Computed values

crystal  symmetry  system  method  remark  magnetic moment per atom [μB/atom]
VPtS₄  P2/m  -  PBE+D3(BJ)  -  0.18
YMn₂Al₃  P6/mmm  -  LDA (VWN)  -  0.77
V2S3Se  -  sheet, +2% biaxial strain in its plane  HSEsol  -  0.33
Sr₂TiRuO₆  I4/m  -1.6% isotropic strain within the (001) plane  DFT-PBEsol  doubtful: the run may have ended in a false, metastable or unconverged electronic or spin state  0.00
Pb₃Co₂Ge₄O₁₄  P1  -  PBE+U  -  0.35
MnHg  Pm3̄m  -  DFT-r2SCAN  -  0.00
NbMoO₅  Amm2  -  DFT-PBEsol  doubtful  0.09
AuCdVF₆  P3̄1c  -  PBE+U  -  0.22
KYCrO₄  Pbcm  -  PBE+U  -  0.00
cubic double perovskite Sr₂NiMoO₆  -  -  DFT-PBE  -  0.20
La₃FeO₆  P3m1  cell parameters taken from La₃LuO₆  DFT-PBE  -  0.50
CuZn4O5  I-4m2  -  DFT-r2SCAN  -  0.10
CoCu₃Al₃  R3m  +1.2% isotropic strain within the (0001) plane  DFT-PBEsol  -  0.08
O3-type NaVS₂  -  -  DFT-PBEsol  -  0.50
Fe₂CoPdNi₄  Pmmm  -  DFT-PBE  -  1.28
Bi2RuFeO6  R3  +1.6% uniaxial strain along [0001]  DFT-PBEsol  -  0.49
NiBr₂  -  free-standing 2D crystal, cell parameters taken from NiCl₂  DFT-HSE06  -  0.67
MnS₂  Fd3̄m  -  DFT-PBE  -  0.98
spinel Mg₂VO₄  -  magnetic moments reversed on every other (001) plane  LAK  -  0.00
Sb₂Sr₂MgFe₂O₈  I4/mmm  -  optB88-vdW  -  0.37
HfVO₄  Pc  -1.5% isotropic strain within the (010) plane  DFT-PBEsol  -  0.17
MnZn  Pm3̄m  -  DFT (LDA)  -  1.32
MoReSe₄  P6̄m2  -  DFT-PBE  doubtful: the smearing may have much effect on the result  0.01
Co₈Si₃Ge  Pm  magnetic ordering: ferromagnetic  DFT-r2SCAN  -  0.53